Computed values

orthorhombic palladium monosilicide, (100) facet, 8.3 Å thick film by PET-OMat-S (machine-learned potential) -> γ_surf 1.4 J/m²
TiVO4 in Cmmm, (100) facet, 13.0 Å thick film by PW91 -> magnetic moment 0.2 Bohr magnetons per atom
alpha-disodium disulfide in P-62m, (10-10) facet, 17.7 Å thick film by PBE -> theoretical E_gap 0.3 eV
AlBN2 in P3m1, (11-20) facet, 10.0 Å thick film by PBEsol+D3(BJ) (remark: doubtful: it includes the strain energy of another functional's geometry) -> γ_surf 1.5 J/m²
ordered Zr0.5Ti0.5N in R-3m, (11-20) facet, 6.2 Å thick film by PBEsol (remark: doubtful) -> N(E) within ~0.2 eV of E_F 0.513 states/eV per atom
titanium orthosilicate (TiSiO4) in Cmmm, (010) facet, 9.4 Å thick film by PBE+U (remark: doubtful: it includes the strain energy of another functional's geometry) -> γ_surf 1.3 J/m²
MnZnPd2 in Pmmm, (110) facet, 6.7 Å thick film by PBE -> work function Φ 4.6 eV
ordered W0.2Mo0.8 in Fmmm, (010) facet, 6.7 Å thick film by PBEsol -> γ_surf 3.3 J/m²
chalcopyrite-type zinc tin antimonide, (110) facet, 4.4 Å thick film by revPBE+D3(BJ) -> conduction band minimum below the vacuum level 4.1 eV
AuCuSn8 in C222, (010) facet, 5.8 Å thick film by PBEsol -> γ_surf 0.4 J/m²
ordered Cd0.5Zn0.5S in Cmc21, ε_biaxial = -2%, strain plane (10-10) in the ordered-cell basis by PBEsol -> unit-cell edge length a 3.859 Å, lattice parameter b 6.965 Å, unit-cell edge length c 12.80 Å
antifluorite K2O in Fm-3m by PBE+D3(BJ) (remark: doubtful: it includes the strain energy of another functional's geometry) -> ΔH_f -1.2 eV per atom [lab value: formation enthalpy -361.5 kJ/mol (298 K)]
ordered K1.5Na0.5SeO3 in P-3 by r2SCAN+D3(BJ) -> hole effective mass (harmonic mean over directions) 2.127 m_e
Pt3In5Ga in I-4m2 by PBE (remark: without LO-TO splitting) -> maximum zone-center phonon frequency (no LO-TO splitting) 160 cm⁻¹
HfNbN2 in P-3m1 by PET-OMat-S (machine-learned potential) -> bulk elastic modulus 287 GPa
YAl2N3 in P-3m1, (10-10) surface, 5.4 Å film by r2SCAN -> theoretical E_gap 0.0 eV